Calculated properties

compound & space group & system & theory & remark & E$_{b}$ to the dislocation (q = 0, E$_{b}$ > 0 attractive) [eV] \\
\hline
AsGa & F$\bar{4}$3m, no. 216 & interstitial Zn at the Ga-core 90° Lomer dislocation, Burgers vector 1/2⟨110⟩, line along ⟨110⟩, glide plane (001), core structure: 5/7 ring, one defect per 16.0 Å of line & HSE06 on r²SCAN geometries & the same calculation in r2SCAN missed its lab check in Si; may be much too strong, as the cell's other dislocations add to the shear; the crystal between the cell's cores is strongly sheared & 1.71 \\